Computed values

## InAg3Mg4 in P4/mmm, #123
optB86b-vdW results
density of electronic states g(E) within roughly 0.4 eV on either side of the Fermi level: 0.276 states/eV per atom

## Hf4CuGaC2 in P-6m2, Li substituting for Cu, 1 in 4
HSE results
remark: doubtful: it includes the strain energy of another functional's geometry
substitution energy: 0.6 eV

## Pd5Co3 in P4/mmm, #123
r²SCAN results
density of electronic states g(E) within roughly 0.4 eV on either side of the Fermi level: 0.807 states/eV per atom
spin polarization around the Fermi energy: -63.35 %
largest atomic spin magnetic moment: 2.213 Bohr magnetons

## MoNbTa2S8 in Pmm2, #25, Te substitutional on S (next to 2 Mo and 1 Ta), 1/16 substitution
r2SCAN+D3(BJ) results
substitution energy: 1.1 eV

## HgCd5S4Te2 in P1, #1, neutral S monovacancy (site 4 of 4), 24-site supercell
HSE results
calculated largest gap near EF: 1.439 eV
calculated HOMO-LUMO energy gap ΔEHL: 1.439 eV

## B2 AlIr in Pm-3m, #221, Ga substitutional on Ir, 1/16 substitution
r²SCAN results
density of electronic states g(E) within roughly 0.4 eV on either side of the Fermi level: 0.298 states/eV per atom

## Sc2S2Se in Immm, (100) surface, 11.1 Å film
GAM results
ionization energy: 5.2 eV

## Ru4TaTi3 in P4/mmm, #123
r²SCAN results
a: 3.089 Å
cell length c: 12.36 Å
calculated density: 10.27 g cm⁻³
average distance from each atom to its closest neighbor: 2.665 Å
smallest interatomic separation: 2.646 Å

## Co3Pt3Ni2 in Immm, (010) surface, 9.3 Å film
DFT-LDA results
density of electronic states g(E) within roughly 0.2 eV on either side of the Fermi level: 1.466 states/eV per atom
spin polarization around the Fermi energy: -58.94 %
largest atomic spin magnetic moment: 1.919 Bohr magnetons

## tetragonal zircon BiVO4 in I41/amd, H substituting for O, 1 in 24
GGA-PBEsol results
substitution energy: 4.3 eV

## tolbachite (CuCl2) in C2/m, sheet, 2 layers
rev-vdW-DF2 results
cleavage energy Ecl: 0.2 J/m²

## La4SbAs2Te in P2/m, #10, Se substitutional on Te, 1/4 substitution
r²SCAN results
density of electronic states g(E) within roughly 0.4 eV on either side of the Fermi level: 0.307 states/eV per atom

## Ir2TaMg in P4/mmm, #123, (110) surface plane, 6.3 Å thick film
r²SCAN results
vacuum work function: 4.7 eV

## HgTeCl in P-1, #2
DFT-LDA results
calculated E_gap: 0.5 eV

## Nb2Se in P4/nmm, sheet, 1 layer
r2SCAN+D3(BJ) results
average distance from each atom to its closest neighbor: 2.718 Å
height difference Δz between the highest and lowest atoms: 7.183 Å
a: 3.377 Å

## AlGa6N7 in Cm, #8, neutral N monovacancy (site 3 of 7), 28-site supercell
r²SCAN results
remark: doubtful
net spin magnetic moment per cell: 0.500 Bohr magnetons
largest atomic spin magnetic moment: 0.044 Bohr magnetons

## MoWTe4, Nb substitutional on W in a sheet, 1/6 substitution
HSE results
calculated largest gap near EF: 1.272 eV
calculated HOMO-LUMO energy gap ΔEHL: 0.000 eV

## NiCaSi2 in Cmcm, #63, (001) surface plane, 7.8 Å thick film
HSE results
vacuum work function: 4.1 eV

## delta′-dititanium nitride, Ag substitutional on Ti, 1/20 substitution
GGA-PBEsol results
substitution energy: 3.8 eV

## Co2Ni6SiGe3 in Pm, neutral Si-on-Co antisite (next to 3 Ge, 8 Ni and 2 Si), 24-atom cell
DFT-LDA results
density of electronic states g(E) within roughly 0.4 eV on either side of the Fermi level: 0.489 states/eV per atom

## Mo3WS6Te2 in P-6m2, #187, neutral Mo self-interstitial, 36 atoms per supercell, pure elements as reference
MACE-MPA-0 (machine-learned potential) results
remark: doubtful: it includes the strain energy of another functional's geometry
formation energy E_f: 1.9 eV

## PtPd6Au2 in C2/m
r2SCAN+SOC results
average volume per atom: 15 Å³/atom

## URe2 in P63/mmc
DFT-LDA results
remark: doubtful: it includes the strain energy of another functional's geometry
formation energy from the elements: 0.1 eV/atom

## tetragonal tungstia in P4/ncc, #130, Al substitutional on W, 1/8 substitution
r²SCAN results
a: 5.258 Å
cell length c: 7.882 Å
average distance from the impurity site to the 5 nearest atoms: 1.866 Å
relative change in volume per atom: 0.624 %

## Hf2Zr2S6TeSe in Cm, #8
r2SCAN+D3(BJ) results
avg. distance from Se to its 3 NNs: 2.668 Å
avg. distance from Te to its 3 NNs: 2.889 Å

## GaIn2Sr4 in R-3m, #166, (10-11) surface plane, 14.3 Å thick film
WC results
calculated E_gap: 0.0 eV

## GeBi2Te4 in R-3m, #166
HSE results
calculated largest gap near EF: 1.035 eV
calculated HOMO-LUMO energy gap ΔEHL: 1.035 eV
expt.: band gap 0.23 eV

## Mg2Ni3In3 in P63/mcm, neutral H interstitial, 32-atom cell, from the pure elements
r²SCAN results
formation energy E_f: -0.2 eV

## Mn4NbTi in P-3m1, #164
GGA-PBEsol results
formation energy from the elements: -0.3 eV/atom

## FeSi-type AlPt, Mg substitutional on Al, doped with 25% magnesium
WC results
density of electronic states g(E) within roughly 0.4 eV on either side of the Fermi level: 0.364 states/eV per atom

## Sc4Mg5 in I4/mmm, #139, neutral Sc on the Mg site (next to 8 Mg and 4 Sc), 27-site supercell
HISS results
remark: doubtful: the average over energy may be far from the value at the Fermi level itself, and can even change the other way
density of electronic states g(E) within roughly 0.4 eV on either side of the Fermi level: 0.681 states/eV per atom

## KHBr2 in I4/mcm, (100) surface, 7.3 Å film
GGA-PBEsol results
calculated E_gap: 4.9 eV